HSE06 predicts that Nb4SnC2P in P-6m2 has a ΔH_f of -0.77 eV per atom.
r2SCAN gives Zr₃Pd₄As₄ in No. 121 a ΔH_f of -0.83 eV per atom.
WC predicts that Ca₂AlGaTa₂O₁₀ in No. 5 (remark: doubtful: it includes the strain energy of another functional's geometry) has a ΔH_f of -2.88 eV per atom.
AM05 gives RbBeBr2Cl in Cmc21 (remark: doubtful: it includes the strain energy of another functional's geometry) a ΔH_f of -1.48 eV per atom.
LDA gives Cd₃Cu₃S₂Se₄ in No. 164 (remark: doubtful: it includes the strain energy of another functional's geometry) a ΔH_f of -0.29 eV per atom.
r²SCAN+SOC gives InGaY₄P₆ in No. 8 (remark: doubtful: it includes the strain energy of another functional's geometry) a ΔH_f of -1.06 eV per atom.
MACE-MPA-0 (machine-learned potential) predicts that Ta₃Rh in No. 223 has a ΔH_f of -0.32 eV per atom.
RPA@r²SCAN predicts that AlB2-type hafnium diboride has a ΔH_f of -1.03 eV per atom. In experiments on it, the formation enthalpy is -80 kcal/mol, or -1.16 eV/atom (298 K).
r2SCAN predicts that ZrCuIn in No. 194 has a ΔH_f of -0.29 eV per atom.
PET-OMat-S (machine-learned potential) predicts that Si₃Ge₂Sn in No. 156 has a ΔH_f of 0.09 eV per atom.
r2SCAN predicts that GaAl₄Sb₅ in No. 119 has a ΔH_f of -0.26 eV per atom.
HSE06 predicts that PbBi₂ZrO₆ in No. 146 has a ΔH_f of -1.73 eV per atom.
PBEsol predicts that wurtzite GaSb in P63mc has a ΔH_f of -0.11 eV per atom. In experiments on GaSb (F-43m), the formation enthalpy is -41.8 kJ/mol (298 K).
HSE06 predicts that Mg₂Cd₂Te₃S in No. 6 (remark: doubtful: it includes the strain energy of another functional's geometry) has a ΔH_f of -0.83 eV per atom.
PBEsol predicts that AgCuGa₄ in No. 123 has a ΔH_f of -0.05 eV per atom.
rMS-RPBEl predicts that Sr₅LaMg₂Ag₄ in No. 139 (remark: doubtful: it includes the strain energy of another functional's geometry) has a ΔH_f of -0.13 eV per atom.